Computed values

amorphous In2O3, O atom (bonded to 4 In; to 3 In without the defect; 3.31 Å from the defect) at interstitial H (charge -1; as a hydroxyl; nearest metals In at 2.3 Å, In at 2.6 Å, In at 2.7 Å, In at 2.9 Å and In at 3.0 Å) by LAK on r2SCAN geometries (remark: such values missed their lab check; a learned potential made the glass; metals trap two of the electrons, and in HSE06 such forms are almost never as stable as charge +1; includes a lasting rearrangement of the glass; the sign means little, as η is near 1) → ¹⁷O quadrupolar coupling constant C_Q -2.69 MHz
a-Ga<sub>2</sub>O<sub>3</sub>, O atom (bonded to 3 Ga; 3.39 Å from the defect) at interstitial H (charge +1; as a hydroxyl; nearest metals Ga at 2.4 Å, Ga at 2.5 Å, Ga at 2.7 Å, Ga at 3.0 Å and Ga at 3.5 Å) by r2SCAN (remark: such values missed their lab check; a learned potential made the glass; includes a lasting rearrangement of the glass) → ¹⁷O quadrupolar coupling constant C_Q 5.52 MHz, quadrupolar asymmetry 0.46
amorphous In-Ga oxide (In:Ga = 1:1), O atom (bonded to 2 In and 2 Ga; to 2 In and 1 Ga without the defect; 3.85 Å from the defect) at interstitial H (charge -1; as H on metal; nearest metals Ga at 1.8 Å, In at 1.9 Å, In at 3.0 Å, In at 3.6 Å and In at 3.7 Å) by LAK on r2SCAN geometries (remark: such values missed their lab check; a learned potential made the glass; usually not the lowest form at this charge; includes a lasting rearrangement of the glass) → ¹⁷O quadrupolar coupling constant C_Q -1.25 MHz
amorphous ternary oxide containing indium and zinc in a mole ratio of 5 to 1, O atom (bonded to 3 In and 1 Zn; 3.20 Å from the defect) at an O vacancy (charge 0; the missing O was bonded to 3 In; nearest metals In at 1.8 Å, In at 1.9 Å, In at 2.4 Å, Zn at 3.0 Å and In at 3.8 Å) by r2SCAN (remark: such values missed their lab check; a learned potential made the glass; the sign means little, as η is near 1) → ¹⁷O quadrupolar coupling constant C_Q -1.10 MHz, quadrupolar asymmetry 0.90
amorphous In-Ga oxide (In:Ga = 2:1), O atom (bonded to 3 In and 1 Ga; 3.88 Å from the defect) at an O vacancy holding two H (charge +2; as one H on metal and a hydroxyl; the missing O was bonded to 1 In and 2 Ga; nearest metals Ga at 2.0 Å, Ga at 2.1 Å, In at 2.4 Å, In at 3.0 Å and Ga at 3.7 Å) by HSE06 on r2SCAN geometries (remark: such values missed their lab check; a learned potential made the glass) → ¹⁷O quadrupolar coupling constant C_Q -2.32 MHz
amorphous indium gallium zinc oxide with an atomic ratio of In:Ga:Zn = 2:1:3, O atom (bonded to 2 In and 2 Zn at 1.91 to 2.25 Å), pristine, quenched model 3 by HSE06 on r2SCAN geometries (remark: such values missed their lab check; a learned potential made the glass) → ¹⁷O quadrupolar coupling constant C_Q -1.89 MHz
amorphous In-Zn oxide (In:Zn = 1:2), O atom (of a hydroxyl; neighbours In at 2.17 Å (which has 6 O), In at 2.18 Å (6 O), Zn at 2.19 Å (4 O); H at 0.970 Å; 0.97 Å from the defect) at an O vacancy holding two H (charge +2; as one H on metal and a hydroxyl; the missing O was bonded to 1 In and 3 Zn; nearest metals Zn at 1.7 Å, In at 1.9 Å, Zn at 2.2 Å, Zn at 2.7 Å and In at 3.3 Å) by LAK on r2SCAN geometries (remark: such values missed their lab check; a learned potential made the glass) → ¹⁷O quadrupolar coupling constant C_Q -6.24 MHz, quadrupolar asymmetry 0.34
amorphous In-Ga-Zn oxide (In:Ga:Zn = 3:2:1), O atom (bonded to 2 In and 1 Ga; 3.12 Å from the defect) at an O vacancy (charge 0; the missing O was bonded to 3 In and 1 Ga; nearest metals In at 1.9 Å, In at 2.1 Å, In at 2.4 Å, Ga at 2.4 Å and Ga at 3.7 Å) by HSE06 on r2SCAN geometries (remark: such values missed their lab check; a learned potential made the glass; it may ionize in a larger cell) → ¹⁷O quadrupolar coupling constant C_Q 5.36 MHz
amorphous indium gallium zinc oxide with an atomic ratio of In:Ga:Zn = 5:1:3, O atom (bonded to 3 In and 1 Ga at 1.87 to 2.47 Å), pristine, quenched model 6 by HSE06 on r2SCAN geometries (remark: such values missed their lab check; a learned potential made the glass) → ¹⁷O quadrupolar coupling constant C_Q -2.71 MHz
amorphous ternary oxide containing indium and gallium in a mole ratio of 1 to 5, O atom (bonded to 3 Ga; 3.03 Å from the defect) at an O vacancy holding one H (charge +1; as H on metal; the missing O was bonded to 3 Ga; nearest metals Ga at 1.9 Å, Ga at 2.2 Å, Ga at 2.5 Å, Ga at 3.4 Å and Ga at 3.4 Å) by LAK on r2SCAN geometries (remark: such values missed their lab check; a learned potential made the glass; includes a lasting rearrangement of the glass) → ¹⁷O quadrupolar coupling constant C_Q 4.60 MHz
amorphous ternary oxide containing gallium and zinc in a mole ratio of 1 to 2, O atom (bonded to 1 Ga and 2 Zn; 2.80 Å from the defect) at interstitial H (charge -1; as H on metal; nearest metals Zn at 1.6 Å, Zn at 2.0 Å, Zn at 2.7 Å, Zn at 2.9 Å and Zn at 3.0 Å) by LAK on r2SCAN geometries (remark: such values missed their lab check; a learned potential made the glass; usually not the lowest form at this charge; includes a lasting rearrangement of the glass) → ¹⁷O quadrupolar coupling constant C_Q 5.17 MHz
amorphous ternary oxide containing indium and gallium in a mole ratio of 1 to 2, O atom (bonded to 1 In and 2 Ga at 1.83 to 2.06 Å), pristine, quenched model 8 by HSE06 on r2SCAN geometries (remark: such values missed their lab check; a learned potential made the glass) → ¹⁷O quadrupolar coupling constant C_Q 5.47 MHz